Experiment gives the interface of Ge with AlAs a valence band offset of 0.95 eV (in size, photoemission).
Task: estimate the HSE06+SOC result for the Ge–AlAs heterointerface, coherently strained to (110)-oriented AlAs.
Answer: valence band step from AlAs to Ge 1.27 eV, theoretical bandgap of Ge 0.670 eV and theoretical bandgap of AlAs 1.99 eV